Simulation summary

At the DFT (PBEsol) level, TiPd2In (space group P4/mmm) shows a density of states within about 0.2 eV of the Fermi level of 0.579 states/eV per atom, a mean Fermi velocity of 3.383 10⁵ m/s, a Drude plasma energy (mean over directions) of 3.866 eV, a Drude plasma energy (in the basal plane) of 4.302 eV, a Drude plasma energy (along c) of 2.798 eV and a resistivity times mean free path, ρλ (mean over directions) of 16.20 10⁻¹⁶ Ω m².

According to PET-OMat-S (machine-learned potential), Zr2TaNbGe2 (space group Immm) has a volume of 18.8 Å³/atom.

At the r2SCAN meta-GGA level, CaPbTi2O6 (space group Amm2) (remark: doubtful: two programs disagree under PBEsol) shows a mean linear thermal expansion coefficient at 300 K of 4.066 10⁻⁶/K and a mean Grüneisen parameter at 300 K of 0.269.

According to HSE06 hybrid DFT, MgCdZnS3 (space group R3m) (ε_[11-20] = +2%, uniaxial) has a calculated band gap of 2.83 eV.

According to DFT (PBEsol), ScInZr4N6 (space group C2/m) has a formation energy of -1.56 eV/atom.

According to DFT (PBEsol), LiSr2NS (space group P4/mmm) has a bulk modulus of 57 GPa.

At the DFT (PBEsol) level, Pb2GeSiS8 (space group C2/m) shows a volume of 21.8 Å³/atom.

According to HSE06 hybrid DFT, Z phase (TaCrN) (+1.5% biaxial (001) strain at constant perpendicular cell length) has a density of states within about 0.2 eV of the Fermi level of 0.285 states/eV per atom, an energy relative to the unstrained cell of 13.91 meV/atom and a mean in-plane stress, positive in tension of 13.05 GPa.